melt-quenched amorphous InGaZnO$_{4}$ (quench rate 3 K/ps), Zn atom (neighbours O at 1.93, 1.98, 2.09 and 2.17 Å; nearest metal In at 3.07 Å; 3.97 Å from the defect) at an O vacancy (charge +1; the missing O was bonded to 2 In, 1 Ga and 1 Zn; nearest metals Zn at 1.8 Å, In at 2.0 Å, Ga at 2.1 Å, In at 3.1 Å and Ga at 3.6 Å) by r2SCAN (remark: a learned potential made the glass; it may ionize in a larger cell; this form is never the stable one in HSE06) => N$_{s}$↑ − N$_{s}$↓ in the atom's PAW sphere 0.007 electrons, p component of the local spin magnetization in the PAW sphere 0.003 electrons, d-projected spin population within the atomic PAW sphere 0.000 electrons
amorphous In-Ga-Zn oxide (In:Ga:Zn = 1:4:1), O atom (neighbours Ga at 1.81 Å (which has 3 O), Ga at 1.93 Å (5 O), Zn at 2.07 Å (5 O), Ga at 2.28 Å (5 O); 3.01 Å from the defect) at an O vacancy (charge +1; the missing O was bonded to 2 Ga and 1 Zn; nearest metals Ga at 1.8 Å, Ga at 1.9 Å, Zn at 2.2 Å, Zn at 3.6 Å and Zn at 3.7 Å) by r2SCAN (remark: a learned potential made the glass; this form is never the stable one in HSE06) => N$_{s}$↑ − N$_{s}$↓ in the atom's PAW sphere 0.003 electrons, p component of the local spin magnetization in the PAW sphere 0.049 electrons
amorphous In-Ga oxide (In:Ga = 3:1), In atom (neighbours O at 2.07, 2.10, 2.13, 2.17, 2.19 and 2.37 Å; nearest metal Ga at 3.09 Å; 5.01 Å from the defect) at an O vacancy (charge +1; the missing O was bonded to 3 In and 1 Ga; nearest metals In at 2.1 Å, In at 2.1 Å, Ga at 2.4 Å, In at 2.6 Å and In at 3.6 Å) by LAK on r2SCAN geometries (remark: a learned potential made the glass; it may ionize in a larger cell; this form is never the stable one in HSE06) => N$_{s}$↑ − N$_{s}$↓ in the atom's PAW sphere 0.004 electrons, p component of the local spin magnetization in the PAW sphere 0.003 electrons, d-projected spin population within the atomic PAW sphere 0.001 electrons
amorphous InGaZnO_x (In/Ga/Zn molar ratio 1/3/6), Zn atom (neighbours O at 1.99, 2.04 and 2.06 Å; H at 1.71 Å; nearest metal Ga at 3.13 Å; 1.71 Å from the defect) at an O vacancy holding one H (charge 0; as H on metal; the missing O was bonded to 4 Zn; nearest metals Zn at 2.0 Å, Zn at 2.0 Å, Zn at 2.0 Å, Zn at 2.2 Å and Zn at 3.2 Å) by HSE06 on r2SCAN geometries (remark: a learned potential made the glass; it may ionize in a larger cell; this form is never the stable one in HSE06) => N$_{s}$↑ − N$_{s}$↓ in the atom's PAW sphere -0.004 electrons, p component of the local spin magnetization in the PAW sphere 0.002 electrons, d-projected spin population within the atomic PAW sphere 0.007 electrons
amorphous InGaZnO_x (In/Ga/Zn molar ratio 1/3/2), Ga atom (neighbours O at 1.87, 1.88 and 1.89 Å; nearest metal Zn at 2.69 Å; 1.77 Å from the defect) with the most spin in its sphere at an O vacancy (charge +1; the missing O was bonded to 2 Ga and 2 Zn; nearest metals Zn at 1.4 Å, Ga at 1.8 Å, Zn at 2.3 Å, Ga at 2.3 Å and Ga at 3.4 Å) by LAK on r2SCAN geometries (remark: a learned potential made the glass; this form is never the stable one in HSE06) => N$_{s}$↑ − N$_{s}$↓ in the atom's PAW sphere 0.122 electrons, p component of the local spin magnetization in the PAW sphere 0.114 electrons, d-projected spin population within the atomic PAW sphere 0.006 electrons
amorphous InGaZnO_x (In/Ga/Zn molar ratio 1/1/4), In atom (neighbours O at 2.07, 2.08, 2.18, 2.19 and 2.23 Å; nearest metal Zn at 2.98 Å; 4.87 Å from the defect) at an O vacancy (charge +1; the missing O was bonded to 4 Zn; nearest metals Zn at 2.0 Å, Zn at 2.1 Å, Zn at 2.2 Å, Zn at 3.2 Å and Zn at 3.3 Å) by HSE06 on r2SCAN geometries (remark: a learned potential made the glass; this form is never the stable one in HSE06) => N$_{s}$↑ − N$_{s}$↓ in the atom's PAW sphere 0.002 electrons, p component of the local spin magnetization in the PAW sphere 0.001 electrons, d-projected spin population within the atomic PAW sphere 0.000 electrons
amorphous indium gallium oxide with an atomic In:Ga ratio of 1:2, O atom (neighbours Ga at 1.85 Å (which has 3 O), Ga at 1.87 Å (4 O), Ga at 2.06 Å (6 O); 2.7 Å from the defect) at an O vacancy (charge +1; the missing O was bonded to 1 In and 2 Ga; nearest metals Ga at 1.5 Å, Ga at 1.9 Å, In at 2.4 Å, Ga at 3.5 Å and Ga at 3.5 Å) by r2SCAN (remark: a learned potential made the glass; this form is never the stable one in HSE06) => N$_{s}$↑ − N$_{s}$↓ in the atom's PAW sphere 0.003 electrons, p component of the local spin magnetization in the PAW sphere 0.066 electrons
amorphous InGaZnO_x (In/Ga/Zn molar ratio 2/1/1), O atom (neighbours Zn at 2.07 Å (which has 4 O), In at 2.10 Å (5 O), In at 2.11 Å (5 O), In at 2.40 Å (6 O); 3.09 Å from the defect) at an O vacancy (charge +1; the missing O was bonded to 3 In and 1 Zn; nearest metals In at 2.1 Å, Zn at 2.2 Å, In at 2.2 Å, In at 2.6 Å and Ga at 3.3 Å) by HSE06 on r2SCAN geometries (remark: a learned potential made the glass; it may ionize in a larger cell; this form is never the stable one in HSE06) => N$_{s}$↑ − N$_{s}$↓ in the atom's PAW sphere 0.007 electrons, p component of the local spin magnetization in the PAW sphere 0.037 electrons